Calculated properties

r2SCAN gives cubic (NH4)2NaGaF6 (Fm-3m) a position of the highest-frequency peak in the hydrogen NQR spectrum of 0.168 MHz, a principal component of the electric field gradient at the fluorine site of 8.35 ×10²¹ V/m² and a F-site field-gradient asymmetry parameter of 0.00.
r2SCAN gives hexagonal Sc5Rh3 (P63/mcm) an imaginary dielectric function ε_2 (interband only) at 3 eV of 20 and an imaginary dielectric function ε_2 (interband only) at 5 eV of 6.8.
r2SCAN+rVV10 gives orthorhombic KSrPS4 (Pnma) an electron effective mass m_e* along the b direction of 0.51 mₑ and a m_e*[001] of 1.3 mₑ.
r2SCAN+rVV10 gives triclinic C13H13N3O2S (P-1) an E_hull of 228 meV/atom, a cohesive energy per atom of 4.93 eV per atom and a mass per unit volume of 1.49 g cm⁻³.
r2SCAN predicts that tetragonal Ca2CuZn4Ga3 (P-4m2) has a C11 of 112 GPa, a C12 of 28.2 GPa, a C13 of 58.2 GPa, a C33 of 102 GPa, a C44 of 26.0 GPa and a C66 of 26.9 GPa.
r2SCAN shifted to the HSE06 gap gives orthorhombic CuCoZrS4 (Imma) a n(0) of 3.69, an electronic part of the relative permittivity (ε_el) of 13.6, a real part of the complex refractive index at 589 nm of 3.74, a birefringence Δn at long wavelengths of 0.263, an optical birefringence at 589 nm of 0.403 and a direct-transition absorption onset at α = 1 × 10⁴ cm⁻¹ of 0.91 eV.
r2SCAN predicts that orthorhombic Hf3Fe (Immm) has a net magnetic moment μ of 0.00 μB/atom.
r2SCAN predicts that RhZn3 (P63/mmc) has an orbital-resolved DOS at E_F for Rh 4d (eV⁻¹ per Rh atom) of 0.55 and an orbital-resolved DOS at E_F for Zn 3d (eV⁻¹ per Zn atom) of 0.011.
r2SCAN predicts that tetragonal Hf4Ir5Zn (P4/mmm) has a minimum Hf–Ir interatomic distance of 2.74 Å and a minimum Ir–Zn interatomic distance of 2.74 Å.
r2SCAN with spin–orbit coupling gives SrCe(PO4)2 (C2/m) a SOC-corrected r2SCAN band gap of 1.52 eV.
r2SCAN+U predicts that trigonal AcNiOsO6 (P312) has a minimum Os–O interatomic distance of 1.88 Å, a minimum Ni–O interatomic distance of 2.02 Å and a minimum Ac–O interatomic distance of 2.53 Å.
r2SCAN predicts that orthorhombic TlMnRhSe3 (Cmcm) has a minimum Mn–Se interatomic distance of 2.44 Å, a minimum Rh–Se interatomic distance of 2.57 Å and a minimum Tl–Se interatomic distance of 3.35 Å.